We ran HSE06 on an O vacancy with added H and NH2 near the interface of SiO2 on Si(001) (model 2) (0.8 Å into the Si from interface 1) (remark: one site in one model; a lower structure may be missing; not checked against measurements) and found that its passivation energy relative to molecular H2 and N2, E_F at Si mid-gap, negative when exothermic is -0.70 eV and its passivation reaction energy (negative if exothermic) from NH3 (Fermi level at mid-gap of Si) is 0.41 eV.